transition-state theory on HSE06-D3(BJ)//r2SCAN+rVV10 predicts that the etch step (*Si)2(*SiH)SiH + H2O(g) + H2O(g) → (*Si)2(*SiH)Si(OH) + H2(g) + H2O(g) (H2O replacing H, with a second H2O as the proton's relay) on Si(100)-(2×1) slab fully H-capped at the dimers, one H per dimer atom (1.18 nm² cell) (remark: r2SCAN+rVV10 missed its lab check on barriers) has a lg(k/s⁻¹) at 25 °C, reactant already adsorbed of -9.2, a lg(k/s⁻¹) at 250 °C, reactant already adsorbed of -0.9 and a lg(k/s⁻¹) at 600 °C, reactant already adsorbed of 3.3.
transition-state theory on r2SCAN+rVV10 gives tetrakis(dimethylamido)hafnium adsorbed on a full inhibitor layer of ethanethiol (bound by EtSH + OH* → C2H5S* + H2O; 3.3 per nm²), less one molecule per cell, on a-HfO2 with an OH site density of 6.7 sites/nm² (1.19 nm² cell) (remark: not checked against measurements; one patch of a glass that a learned potential made; with estimated vibrations) an Arrhenius E_des for intact molecular desorption at 250 °C of 1.14 eV, a base-10 logarithm of the Arrhenius A factor for non-dissociative desorption in s⁻¹ at 250 °C of 19.1, a log10[k_des,mol (s⁻¹)] at 150 °C of 5.5, a log10[k_des,mol (s⁻¹)] at 250 °C of 8.1 and a log10[k_des,mol (s⁻¹)] at 350 °C of 9.9.
TASK predicts that Li2Pd (P6/mmm) (remark: not checked against measurements; the lattice has imaginary phonons at 295 K in one or more functionals) has a ρ₀λ product along a (constant mean free path approximation) of 21.0 ×10⁻¹⁶ Ω m², a c-axis ρ₀λ figure of merit in the constant-mean-free-path approximation of 7.29 ×10⁻¹⁶ Ω m² and a directionally averaged resistivity–mean free path product, constant-λ approximation of 12.9 ×10⁻¹⁶ Ω m².
r²SCAN gives H_i in a-Ga2O3 (180-atom sample no. 4, Fermi level at the conduction band minimum, against ½H2) (remark: a learned potential made the glass; the activation energy is too high, to judge by measurements) a ΔEf(min) + ΔEm(long-range) for charge state +1 of 1.00 eV.
harmonic transition-state theory on RPBE//rev-vdW-DF2 predicts that the reaction W(N(CH3)2)2* + H* → W(N(CH3)2)* + HN(CH3)2* on Si-terminated tetragonal WSi2(112) (remark: only an estimate, as no saddle converged) has a log10 of the forward reaction rate per site in s⁻¹ at unit coverages and 200 °C of 1.9, a log10 of the forward reaction rate per site in s⁻¹ at unit coverages and 300 °C of 4.1, a log10 of the forward reaction rate per site in s⁻¹ at unit coverages and 400 °C of 5.7 and a log10 of the reverse reaction rate per site in s⁻¹ at unit coverages and 300 °C of 2.7.
transition-state theory on ωB97M-V//PBE0-D3(BJ) predicts that the gas-phase reaction Rh(thd)(cod) + H2 → RhH(cod) + Hthd (cod: 1,5-cyclooctadiene, thd: 2,2,6,6-tetramethyl-3,5-heptanedionato) (remark: not checked against measurements; the saddle lies below the separated products; oxidative addition wasn't searched) has a log10 of the rate per molecule in s⁻¹ at a co-reactant partial pressure of 100 Pa and 200 °C of -8.4, a log10 of the rate per molecule in s⁻¹ at a co-reactant partial pressure of 100 Pa and 300 °C of -6.2 and a log10 of the rate per molecule in s⁻¹ at a co-reactant partial pressure of 100 Pa and 400 °C of -4.7.
LAK gives MoNi3 (Pmmn) (with the a axis shorter than b) (remark: not checked against measurements) a spin-summed Fermi surface area of 29.4 Å⁻², a mean Fermi velocity vF of 3.22 ×10⁵ m/s and a DOS at EF of 0.773 states/(eV atom).
HSE06 on r2SCAN geometries predicts that a Ga atom (bonded to 5 O at 1.88 to 2.09 Å) in low-density amorphous structure of InGaZnO4 at 5.24 grams per cubic centimetre (defect-free, quenched sample 1) (remark: such values missed their lab check; a learned potential made the glass; the sign means little, as η is near 1) has a ⁷¹Ga quadrupole coupling constant (C_Q) of 27.2 MHz.
r²SCAN predicts that In-site-doped InGaZnO4 (R3m, Sn/(Sn + In) = 4 at.%, N_Sn = 4.9×10²⁰ cm⁻³) (crystal with Ga and Zn in separate layers, periodic array of neutral dopants, at the undoped r2SCAN lattice) (remark: not checked against measurements) has a mean lattice strain Δa/a on cell relaxation of 0.056 %, a lattice strain Δc/c₀ at zero stress of 0.123 %, a relative change in lattice parameter perpendicular to c at zero stress of 0.022 %, a dopant-induced linear strain normalized to dopant density of 1.14 Å^3 and a calculated strain-induced band-gap shift (dopant lattice strain only) of -0.008 eV.
PBE0-D3(BJ)/SMD//B3LYP-D4 gives the aqueous cleavage of the Si-O bond of Si(OSi(OH)3)(OH)2-OSi(OH)3 (a cluster model of SiO2) by F⁻ (3 further explicit waters, etchant at 1 mol/L, associative path) (remark: this method missed its lab check) a ΔG‡ at 25 °C (maximum rise in G from the reactants or any prior minimum) of 63.2 kJ mol⁻¹ and a log10 k (Eyring, per bond, k in s⁻¹, 25 °C, 1 M etchant) of 1.7.
optB88-vdW//rev-vdW-DF2 gives the reaction POF3* → PF3* + O* on Rh(111) (remark: not checked against measurements) a reaction energy relative to isolated adsorbed species, without coadsorbate interactions of -0.76 eV.
B2GP-PLYP-D3(BJ)//ωB97X-D3(BJ) predicts that the ionizing collision of an electron with a free SiClBr molecule producing SiBr + Cl⁺ + 2e (remark: not checked against measurements) has a thermochemical reaction threshold ΔE(0 K) of 17.21 eV.
r²SCAN gives a freestanding 0.43 nm thick membrane with (110) surface orientation, made of Al3Sc (scandium trialuminide) (Pm-3m) (3 atomic layers, both faces Al-terminated, 300 K, current along [001], by projection on atomic spheres) (remark: magnetic here, unlike the bulk, perhaps spuriously; functionals differ widely on its moments) a fraction of the ballistic conductance carried by layer 1 from the top (Al) of 17.4 % and a ballistic conductance projected onto layer 2 from the top (Al + Sc), normalized to the total of 65.1 %.
RPBE//rev-vdW-DF2 predicts that C2 adsorbed on Ru(0001) precovered with 5.9 N per nm² (1.02 nm² cell) (remark: the same calculation in rev-vdW-DF2 missed its lab check on clean surfaces; the layer rearranges into a higher form than its reference, and a lower one may exist) has a formation energy (reference species: CH4(g), H2(g)) of 4.44 eV and an adsorption energy difference from the bare surface (positive if weaker) of 0.85 eV.
rev-vdW-DF2 gives the reaction OH* → H* + O* on Si-terminated NbSi2(10-12) a stretched O-H bond length in the TS geometry (bond breaking) of 1.42 Å, a ν‡ (magnitude of the imaginary frequency, fixed slab) of 1372 cm^-1, a net Bader charge on the adsorbate in the activated complex of -1.27 e and an E_ZPE(TS) − E_ZPE(IS) of -0.20 eV.
RPBE on r2SCAN geometries predicts that one impact of a neutral 25 eV Ar atom on NH2- and NH-terminated a-Si3N4 (rearranged structure) (incident along the normal, aimed at a point 0.1 Å from the middle of the widest gap between the top atoms, on a line that passes 1.87 Å from H 2.1 Å below the top and 0.54 Å from N 3.1 Å below the top, slab at 0 K, at the moment of the greatest force on the projectile) (remark: not checked against measurements; one trajectory, not a mean; a learned potential made the glass) has a system potential energy measured from that of the unperturbed target and the free projectile of 9.81 eV.
r2SCAN+rVV10 predicts that a wurtzite-phase Zn0.67Mg0.33O (0001) layer between two grounded Ta-terminated TaN (111) contacts (8 cation planes thick, ordered alloy with zigzag chains of the rarer cation, rock-salt TaN strained to fit the film, single domain, at the interface that the polarization points toward) (remark: not checked against measurements; an interface reacted) has an interfacial O–Ta contact density (O in the film, Ta in the electrode) of 22.0 per nm², a length of the shortest contact between oxygen in the film and tantalum in the electrode of 2.15 Å, an average contact length d_avg from oxygen in the film to tantalum in the electrode of 2.18 Å, an interfacial Zn–Ta contact density (Zn in the film, Ta in the electrode) of 18.4 per nm², a length of the shortest contact between zinc in the film and tantalum in the electrode of 2.79 Å and an average contact length d_avg from zinc in the film to tantalum in the electrode of 3.09 Å.
rev-vdW-DF2 gives splitting of chemisorbed CH3CH into adsorbed CH2CH and a hydrogen adatom on Al-terminated Al3Ta(110) (remark: not checked against measurements) a reaction energy relative to isolated adsorbed species, without coadsorbate interactions of 0.74 eV.
B3LYP-D4/C-PCM gives the fourth intermediate in the aqueous cleavage of the Si-N bond of Si(NH2)2F-NHSiH3 (a cluster model of silicon nitride) by water (helped by H3PO4) (3 further explicit waters, etchant at 1 mol/L, associative path; at this point: adduct) a Si–N distance to the leaving group of 1.828 Å.
ωB97M-V/C-PCM//B3LYP-D4 gives aqueous-phase rupture of the Ti–O linkage in Ti(OH)3-OTi(OH)3, a cluster mimicking TiO2, by a pair of HF molecules (3 further explicit waters, etchant at 1 mol/L, its parts already together, a path on which the metal first binds the new group) (remark: this method missed its lab check; the change with temperature is unreliable; the metal has fewer neighbors than in many solids, so may react far more easily than its film; the metal may hold too few waters; ωB97M-V's barriers on metals are below measured ones; forms with a further bridge, which can be much lower, were left out) a log10 k (Eyring, per bond, k in s⁻¹, 80 °C, 1 M preassociated etchant) of 3.5.
r2SCAN+rVV10//rev-vdW-DF2 gives the Mo(C2H5)F/Mo(110) adsorption system (remark: the same calculation in rev-vdW-DF2 missed its lab check) a formation energy referenced to solid Mo and gas-phase CH4, HF and H2 of -0.01 eV.
r2SCAN+rVV10 predicts that one Xe atom in organosilicate glass (SiCOH) with one methyl group to each Si (modelled as Si22C22O33H66) (at one cell's lowest site, centred 1.34 Å from the nearest atom of the undisturbed glass, closest contact Xe to H 3.19 Å) (remark: not checked against measurements; the glass is a bond-switching model) has an energy of solution from the gas phase (negative if energetically favourable) of -0.18 eV and a ΔZPE of dissolution of 0.01 eV.
PBEsol ΔSCF on r2SCAN geometries gives C_O–H_i in α-aluminium oxide (charge +3, atom: C with 1 H at 1.06 Å, 2 O at 1.47 to 1.51 Å and 2 Al at 2.14 to 2.25 Å, part of the defect) (remark: such values missed their lab check; less sure, as charge may have moved towards the hole) a ΔEB(C 1s) relative to C_Al (q = +1) of -2.89 eV.
rev-vdW-DF2 predicts that zirconium vacancy in free-standing single-layer 1T-ZrSe2 (remark: such values missed their lab check) has a (0/+2) defect level above the top of the valence band of -0.40 eV, a (0/+2) defect level below the bottom of the conduction band of 0.86 eV, a (+2/0) charge transition level relative to the vacuum level of -6.16 eV, a (-2/0) defect level above the top of the valence band of 0.47 eV, a (-2/0) defect level below the bottom of the conduction band of -0.01 eV and a (0/-2) charge transition level relative to the vacuum level of -5.29 eV.